Task: estimate the PBE+D3 result for a (11-20)-oriented surface of trigonal ordered Cd0.25Zn0.75O (P3m1) (8.2 Å thick film).
Answer: valence band maximum below the vacuum level 5.8 eV

Task: estimate the r2SCAN result for a free-standing 2D crystal of ordered Sn0.5Ge0.5Sb2Se4 (remark: doubtful: it includes the strain energy of another functional's geometry).
Answer: formation energy per atom -0.3 eV per atom

Task: estimate the rVV10 result for tetragonal ordered Mg0.5Cd0.5PbO2 (I4mm) (remark: doubtful: the cell and its end members may not have kept one structure).
Answer: enthalpy of mixing ΔH_mix from the P4mm end members CdPbO2 and MgPbO2 37.71 meV per atom

Task: estimate the PET-MAD-S 1.6 (machine-learned potential) result for Sc3YGaN5 (Cmcm).
Answer: volume per atom 12 A^3/atom

Task: estimate the PBE result for trigonal ordered In0.5Ga0.5P0.5As0.5 (P3m1) (remark: doubtful).
Answer: Voigt–Reuss–Hill shear modulus 29.42 GPa, E_VRH 75.45 GPa, C11 94.17 GPa, C12 44.49 GPa, C13 28.40 GPa and C33 129.6 GPa

Q: What does r2SCAN give for a neutral mercury vacancy defect in hexagonal Li-Hg compound LiHg3 (P63/mmc) (supercell of 24 atoms) (remark: doubtful)?
A: The electronic DOS in a window of about ±0.4 eV centered on the Fermi energy is 0.293 states/eV per atom.

Q: What does LDA give for a (110)-oriented surface of orthorhombic ordered Hf0.5Ti0.5O2 (Pmc21) (10.7 Å thick film)?
A: The electron affinity χ is 4.6 eV.

Q: What does WC give for cubic ordered Zn0.5Cd0.5In2O4 (F-43m)?
A: The formation energy per atom is -1.5 eV per atom.

Task: estimate the HSEsol result for orthorhombic CrO3 (chromic anhydride) (Ama2).
Answer: theoretical widest DOS gap near the Fermi level E_F 3.377 eV and theoretical energy of the lowest unoccupied state relative to the highest occupied state 3.377 eV
Experiment gives it an optical gap of 2.0 eV (crystalline).

Q: What does PBEsol give for a (001)-oriented surface of cubic Pt (platinum) (Fm-3m) (13.7 Å thick film)?
A: The surface formation energy is 2.3 J m-2.
As measured, Pt (Fm-3m) has a mean surface energy of 2.28 J/m² (solid at melting point).

Q: What does r2SCAN+D3(BJ)-ATM give for the (11-20) surface of Ga2BSbAs2 (P3m1) (5.8 Å film)?
A: The surface formation energy is 0.9 J m-2.

Q: What does PBE give for a free-standing 2D crystal of Ge4H?
A: The electron affinity χ is 4.0 eV.

Q: What does PET-OMat-S (machine-learned potential) give for Ti4FeCo3 (Im-3m)?
A: The formation energy per atom is -0.4 eV per atom.

Task: estimate the r2SCAN+rVV10 result for neutral fluorine at an interstitial site in orthorhombic Bi2GeO5 (Cmc21) (supercell of 32 atoms).
Answer: theoretical widest DOS gap near the Fermi level E_F 2.647 eV and theoretical energy of the lowest unoccupied state relative to the highest occupied state 0.374 eV
In experiments on Bi2GeO5 (orthorhombic, Cmc21), the optical gap is 3.35 eV (powder, nanostructure, from absorption edge near 370 nm, nanosheet microflowers, UV-vis diffuse reflectance).

Task: estimate the PBEsol+D3 result for monoclinic Ga3P2N (Cc).
Answer: volume per atom 17 A^3/atom

Q: What does PBEsol give for mercury at the aluminum position in 2H-copper aluminum dioxide ((0001)-oriented, in-plane biaxial strain of -1%, 1 of 8 sites doped)?
A: The unit cell dimension a is 2.821 Å, the c lattice constant is 11.49 Å, the ⟨d⟩ from the doped site to its 6 NNs is 2.143 Å and the relative change in volume per atom is 1.481 %.